Q: What does r2SCAN+rVV10 give for the 180° domain wall on (31-40) in wurtzite SiC (an IDB* with a kink every 3½ cells, whose step moves those kinks) (remark: this method missed its lab check)?
A: The expansion across the wall is 3 pm.

Task: estimate the r2SCAN+rVV10 result for the 180° polarization domain wall on (31-40) in wurtzite-structure GaN (IDB* model, kink interval 3½ cells, step mechanism: kink motion) (remark: this method missed its lab check).
Answer: expansion across the wall 5 pm